MACE-MPA-0 (machine-learned potential) gives CuAgSn2N2O2 [Pm] a shear modulus (Hill average) of 21.99 GPa, a Young's modulus (Hill average) of 56.97 GPa, a Poisson's ratio (Hill average) of 0.295, a longitudinal speed of sound in a polycrystal of 3.746 km/s, a transverse speed of sound in a polycrystal of 2.018 km/s and an elastic Debye temperature of 255.8 K.

PET-OMat-S (machine-learned potential) predicts that Na2HgSiS4 [I-42m] has a shear modulus (Hill average) of 9.73 GPa, a Young's modulus (Hill average) of 26.82 GPa, an elastic constant C11 of 46.45 GPa, an elastic constant C12 of 33.94 GPa, an elastic constant C13 of 26.91 GPa and an elastic constant C33 of 64.58 GPa.

PET-OMAD-S (machine-learned potential) gives rhombohedral AlB [R-3m, No. 166] a shear modulus (Hill average) of 85.50 GPa, a Young's modulus (Hill average) of 211.9 GPa, an elastic constant C11 of 364.9 GPa, an elastic constant C12 of 41.65 GPa, an elastic constant C13 of 50.90 GPa and an elastic constant C33 of 227.7 GPa.

PBEsol gives rhombohedral Ga3Al3B2As8 [R3m, No. 160] a shear modulus (Hill average) of 46.46 GPa, a Young's modulus (Hill average) of 116.6 GPa, an elastic constant C11 of 141.6 GPa, an elastic constant C12 of 45.81 GPa, an elastic constant C13 of 40.77 GPa and an elastic constant C33 of 176.8 GPa.

PBEsol predicts that tetragonal Au2ZnSiTe4 [I-4, No. 82] has a shear modulus (Hill average) of 20.58 GPa, a Young's modulus (Hill average) of 55.18 GPa, an elastic constant C11 of 76.36 GPa, an elastic constant C12 of 49.04 GPa, an elastic constant C13 of 49.19 GPa and an elastic constant C33 of 71.31 GPa.

PET-OMAD-S (machine-learned potential) predicts that trigonal Ta2Nb2CN [P3m1, No. 156] has a shear modulus (Hill average) of 83.00 GPa, a Young's modulus (Hill average) of 222.0 GPa, an elastic constant C11 of 385.0 GPa, an elastic constant C12 of 122.4 GPa, an elastic constant C13 of 162.1 GPa and an elastic constant C33 of 382.9 GPa.

PET-MAD-S 1.6 (machine-learned potential) gives tetragonal Ru2GaP [P4/mmm, No. 123] a shear modulus (Hill average) of 83.81 GPa, a Young's modulus (Hill average) of 223.5 GPa, an elastic constant C11 of 423.0 GPa, an elastic constant C12 of 125.1 GPa, an elastic constant C13 of 145.4 GPa and an elastic constant C33 of 340.7 GPa.

PET-OMat-S (machine-learned potential) predicts that tetragonal Ti4WCo3 [P4/mmm, No. 123] has a shear modulus (Hill average) of 55.76 GPa, a Young's modulus (Hill average) of 150.1 GPa, an elastic constant C11 of 230.6 GPa, an elastic constant C12 of 155.9 GPa, an elastic constant C13 of 116.6 GPa and an elastic constant C33 of 229.0 GPa.

MACE-MPA-0 (machine-learned potential) predicts that orthorhombic Cd2Zn3S2Se3 [Imm2, No. 44] has a shear modulus (Hill average) of 19.96 GPa, a Young's modulus (Hill average) of 53.18 GPa, a Poisson's ratio (Hill average) of 0.333, a longitudinal speed of sound in a polycrystal of 4.036 km/s, a transverse speed of sound in a polycrystal of 2.022 km/s and an elastic Debye temperature of 232.3 K.

PET-OMAD-S (machine-learned potential) predicts that AuInSn [P63mc] has a shear modulus (Hill average) of 12.76 GPa, a Young's modulus (Hill average) of 35.87 GPa, an energy relative to the F-43m structure of 45.84 meV/atom, a Poisson's ratio (Hill average) of 0.406, a longitudinal speed of sound in a polycrystal of 2.829 km/s and a transverse speed of sound in a polycrystal of 1.126 km/s.

PET-MAD-S 1.6+D3(BJ) (machine-learned potential) predicts that rhombohedral LaHF2 [R3m, No. 160] (remark: doubtful: it relaxed to a cell whose proportions differ from the given one's by over 8%) has a shear modulus (Hill average) of 27.65 GPa, a Young's modulus (Hill average) of 71.64 GPa, an elastic constant C11 of 190.5 GPa, an elastic constant C12 of 72.56 GPa, an elastic constant C13 of 34.69 GPa and an elastic constant C33 of 38.61 GPa.

PET-OMat-S (machine-learned potential) gives monoclinic MgLi2SnSe3Te [Cm, No. 8] a shear modulus (Hill average) of 12.92 GPa, a Young's modulus (Hill average) of 33.87 GPa, a Poisson's ratio (Hill average) of 0.310, a longitudinal speed of sound in a polycrystal of 3.476 km/s, a transverse speed of sound in a polycrystal of 1.823 km/s and an elastic Debye temperature of 200.3 K.

MACE-MPA-0 (machine-learned potential) gives rhombohedral ZnAl2TiO6 [R3, No. 146] a shear modulus (Hill average) of 86.68 GPa, a Young's modulus (Hill average) of 225.4 GPa, an elastic constant C11 of 354.0 GPa, an elastic constant C12 of 160.8 GPa, an elastic constant C13 of 94.25 GPa and an elastic constant C33 of 303.6 GPa.

PET-OMAD-S (machine-learned potential) predicts that tetragonal ZrInSi2 [P4/mmm, No. 123] has a shear modulus (Hill average) of 26.98 GPa, a Young's modulus (Hill average) of 74.56 GPa, an elastic constant C11 of 118.3 GPa, an elastic constant C12 of 113.0 GPa, an elastic constant C13 of 76.83 GPa and an elastic constant C33 of 177.9 GPa.

SevenNet-l3i5 (machine-learned potential) gives orthorhombic AsPO4 [Cmcm, No. 63] a shear modulus (Hill average) of 16.72 GPa, a Young's modulus (Hill average) of 40.34 GPa, a Poisson's ratio (Hill average) of 0.206, a longitudinal speed of sound in a polycrystal of 3.685 km/s, a transverse speed of sound in a polycrystal of 2.242 km/s and an elastic Debye temperature of 305.0 K.

PET-OMat-S (machine-learned potential) predicts that tetragonal TaPdZn2 [P4/mmm, No. 123] has a shear modulus (Hill average) of 49.69 GPa, a Young's modulus (Hill average) of 133.8 GPa, an elastic constant C11 of 212.7 GPa, an elastic constant C12 of 111.7 GPa, an elastic constant C13 of 130.1 GPa and an elastic constant C33 of 151.0 GPa.

PET-OMat-S (machine-learned potential) gives orthorhombic Li2GeTe3 [Imm2, No. 44] (remark: doubtful: the cell is unstable against strain in DFT) a shear modulus (Hill average) of 7.10 GPa, a Young's modulus (Hill average) of 19.26 GPa, a Poisson's ratio (Hill average) of 0.355, a longitudinal speed of sound in a polycrystal of 2.752 km/s, a transverse speed of sound in a polycrystal of 1.303 km/s and an elastic Debye temperature of 138.9 K.

PBEsol predicts that orthorhombic CsRbPdCl4 [Pmmm, No. 47] has a shear modulus (Hill average) of 6.99 GPa, a Young's modulus (Hill average) of 17.60 GPa, a Poisson's ratio (Hill average) of 0.258, a longitudinal speed of sound in a polycrystal of 2.561 km/s and a transverse speed of sound in a polycrystal of 1.462 km/s.

MACE-MPA-0 (machine-learned potential) gives La2TaNb3Ir4 [C222] a shear modulus (Hill average) of 45.08 GPa, a Young's modulus (Hill average) of 121.7 GPa, a highest zone-centre vibration of the computed cell of 225.1 cm⁻¹, an energy of mixing from LaTa2Ir2 and LaNb2Ir2 in the I4/mmm structure of 0.319 meV/atom, a Poisson's ratio (Hill average) of 0.349 and a longitudinal speed of sound in a polycrystal of 4.082 km/s.

MACE-MPA-0 (machine-learned potential) predicts that Mo3Cr [Immm] has a shear modulus (Hill average) of 107.0 GPa, a Young's modulus (Hill average) of 284.8 GPa, a Poisson's ratio (Hill average) of 0.331, a longitudinal speed of sound in a polycrystal of 6.673 km/s, a transverse speed of sound in a polycrystal of 3.352 km/s and an elastic Debye temperature of 455.7 K.

HISS predicts that cubic TiCo3B [Pm-3m, No. 221] has a shear modulus (Hill average) of 130.3 GPa, a Young's modulus (Hill average) of 337.2 GPa, an elastic constant C11 of 536.9 GPa, an elastic constant C12 of 139.4 GPa, an elastic constant C44 of 97.65 GPa and a Poisson's ratio (Hill average) of 0.293.

MACE-MPA-0 (machine-learned potential) gives ZnIn2SiO6 [R3] a shear modulus (Hill average) of 54.91 GPa, a Young's modulus (Hill average) of 139.0 GPa, an elastic constant C11 of 255.1 GPa, an elastic constant C12 of 106.5 GPa, an elastic constant C13 of 22.79 GPa and an elastic constant C33 of 143.2 GPa.

PET-OMAD-S (machine-learned potential) predicts that monoclinic BiTeS [C2/m, No. 12] has a shear modulus (Hill average) of 7.23 GPa, a Young's modulus (Hill average) of 20.01 GPa, a Poisson's ratio (Hill average) of 0.384, a longitudinal speed of sound in a polycrystal of 2.376 km/s, a transverse speed of sound in a polycrystal of 1.030 km/s and an elastic Debye temperature of 111.5 K.

SevenNet-l3i5 (machine-learned potential) gives tetragonal Ba2Zn2OSe2F2 [I4/mmm, No. 139] a shear modulus (Hill average) of 21.33 GPa, a Young's modulus (Hill average) of 57.76 GPa, an elastic constant C11 of 104.9 GPa, an elastic constant C12 of 78.38 GPa, an elastic constant C13 of 45.97 GPa and an elastic constant C33 of 72.13 GPa.

PBEsol gives monoclinic Zr3TiN4O2 [Cm, No. 8] a shear modulus (Hill average) of 82.09 GPa, a Young's modulus (Hill average) of 212.9 GPa, a highest zone-centre vibration of the computed cell of 681.4 cm⁻¹, a Poisson's ratio (Hill average) of 0.297, a longitudinal speed of sound in a polycrystal of 7.334 km/s and a transverse speed of sound in a polycrystal of 3.943 km/s.

PBEsol predicts that rhombohedral In2Ga3P2Sb3 [R3m, No. 160] has a shear modulus (Hill average) of 28.31 GPa, a Young's modulus (Hill average) of 72.49 GPa, an elastic constant C11 of 94.53 GPa, an elastic constant C12 of 36.77 GPa, an elastic constant C13 of 30.44 GPa and an elastic constant C33 of 111.4 GPa.

PBEsol gives orthorhombic HfMo2NbN4 [Pmm2, No. 25] a shear modulus (Hill average) of 188.7 GPa, a Young's modulus (Hill average) of 477.1 GPa, a Poisson's ratio (Hill average) of 0.264, a longitudinal speed of sound in a polycrystal of 7.514 km/s, a transverse speed of sound in a polycrystal of 4.252 km/s and an elastic Debye temperature of 646.5 K.

PET-MAD-S 1.6 (machine-learned potential) gives monoclinic Zr3Ti6CN2 [C2/m, No. 12] a shear modulus (Hill average) of 81.44 GPa, a Young's modulus (Hill average) of 202.3 GPa, a highest zone-centre vibration of the computed cell of 636.4 cm⁻¹, an energy of mixing from ZrTi2N and ZrTi2C in the Cmmm structure of -4.719 meV/atom, a Poisson's ratio (Hill average) of 0.242 and a longitudinal speed of sound in a polycrystal of 6.634 km/s.

SevenNet-0 (machine-learned potential) gives As2CuO4 [P4/ncc] (remark: not the ground state) a shear modulus (Hill average) of 16.70 GPa, a Young's modulus (Hill average) of 45.35 GPa, an elastic constant C11 of 74.32 GPa, an elastic constant C12 of 52.87 GPa, an elastic constant C13 of 27.96 GPa and an elastic constant C33 of 114.0 GPa.

PET-MAD-S 1.6 (machine-learned potential) predicts that rhombohedral ordered Sr0.5Ba0.5F2 [R-3m, No. 166] has a shear modulus (Hill average) of 30.80 GPa, a Young's modulus (Hill average) of 79.99 GPa, an elastic constant C11 of 104.8 GPa, an elastic constant C12 of 46.98 GPa, an elastic constant C13 of 45.16 GPa and an elastic constant C33 of 111.0 GPa.

PET-OMat-S (machine-learned potential) gives hexagonal SrRu3Ga2 [P6/mmm, No. 191] a shear modulus (Hill average) of 45.87 GPa, a Young's modulus (Hill average) of 122.8 GPa, an elastic constant C11 of 157.8 GPa, an elastic constant C12 of 100.2 GPa, an elastic constant C13 of 102.0 GPa and an elastic constant C33 of 237.3 GPa.

EAM (force field) predicts that monoclinic TaW2Ti [C2/m, No. 12] has a shear modulus (Hill average) of 96.28 GPa, a Young's modulus (Hill average) of 250.7 GPa, a Poisson's ratio (Hill average) of 0.302, a longitudinal speed of sound in a polycrystal of 4.786 km/s, a transverse speed of sound in a polycrystal of 2.550 km/s and an elastic Debye temperature of 331.7 K.